[DFT (PBEsol)] ZrSiC2 (R3m) (remark: doubtful: the cell is unstable against strain in DFT): elastic constant C11 = 283.1 GPa, elastic constant C12 = 93.53 GPa, elastic constant C13 = 96.90 GPa, elastic constant C33 = 362.5 GPa, elastic constant C44 = -18.18 GPa